{"compound": "L12 Pt3Ag", "system": "-1% uniaxial deformation along [110]", "method": "optB86b-vdW", "remark": "doubtful", "density of states within about 0.2 eV of the Fermi level [states/eV per atom]": 0.941}
{"compound": "platinum digermanide", "space_group": "Pnnm", "system": "biaxially strained by -2% in the (001) plane", "method": "PBEsol", "density of states within about 0.2 eV of the Fermi level [states/eV per atom]": 0.411, "energy relative to the unstrained cell [meV/atom]": 11.06, "mean in-plane stress, positive in tension [GPa]": -4.465}
{"compound": "Hf2 O1", "space_group": "Pnnm", "method": "HSE06", "density of states within about 0.2 eV of the Fermi level [states/eV per atom]": 0.188}
{"compound": "Al6 Sc1 Y1", "space_group": "P-6m2", "method": "PBEsol", "density of states within about 0.2 eV of the Fermi level [states/eV per atom]": 0.417}